DFT (r2SCAN) run on amorphous InGaZnO4 quenched at 270 K/ps, O atom (bonded to 2 In and 1 Ga; 2.60 Å from the defect) at interstitial H (charge +1; as a hydroxyl; nearest metals Ga at 2.5 Å, In at 2.7 Å, Zn at 3.0 Å, In at 3.2 Å and Ga at 3.6 Å) (remark: not checked against measurements; a learned potential made the glass; without the cell's charged background, about 0.2 eV higher per unit of positive charge; with the core hole its sign may differ) finished: initial-state ΔBE(O 1s) vs. the O mean in the defect-free film = -0.08 eV, initial-state ΔBE(O 1s) vs. the same atom without the defect = 0.11 eV
DFT (r2SCAN) run on gallium zinc oxide (amorphous, 5 Ga per 1 Zn), O atom (bonded to 3 Ga and 1 Zn; 2.99 Å from the defect) at interstitial H (charge -1; as a hydroxyl; nearest metals Ga at 2.4 Å, Ga at 2.4 Å, Zn at 2.9 Å, Ga at 2.9 Å and Ga at 3.3 Å) (remark: not checked against measurements; a learned potential made the glass; metals trap two of the electrons, and in HSE06 such forms are almost never as stable as charge +1; without the cell's charged background, about 0.2 eV higher per unit of positive charge; with the core hole its sign may differ) finished: initial-state ΔBE(O 1s) vs. the O mean in the defect-free film = 0.24 eV, initial-state ΔBE(O 1s) vs. the same atom without the defect = 0.15 eV
DFT (r2SCAN) run on amorphous indium gallium zinc oxide with an atomic ratio of In:Ga:Zn = 1:1:2, O atom (bonded to 3 In; to 4 In without the defect; 3.79 Å from the defect) at an O vacancy (charge +2; the missing O was bonded to 2 In and 2 Zn; nearest metals Zn at 2.0 Å, In at 2.4 Å, In at 2.4 Å, Zn at 3.0 Å and Ga at 3.4 Å) (remark: not checked against measurements; a learned potential made the glass; includes a lasting rearrangement of the glass; without the cell's charged background, about 0.2 eV higher per unit of positive charge; with the core hole its sign may differ) finished: initial-state ΔBE(O 1s) vs. the O mean in the defect-free film = 0.04 eV, initial-state ΔBE(O 1s) vs. the same atom without the defect = -0.09 eV
DFT (r2SCAN) run on amorphous indium gallium zinc oxide with an atomic ratio of In:Ga:Zn = 5:1:6, O atom (bonded to 1 In and 3 Zn; 2.98 Å from the defect) at an O vacancy holding one H (charge +1; as H on metal; the missing O was bonded to 2 In and 2 Zn; nearest metals Zn at 2.2 Å, In at 2.2 Å, Zn at 2.6 Å, Zn at 2.6 Å and In at 2.7 Å) (remark: not checked against measurements; a learned potential made the glass; without the cell's charged background, about 0.2 eV higher per unit of positive charge; with the core hole its sign may differ) finished: initial-state ΔBE(O 1s) vs. the O mean in the defect-free film = 0.28 eV, initial-state ΔBE(O 1s) vs. the same atom without the defect = 0.00 eV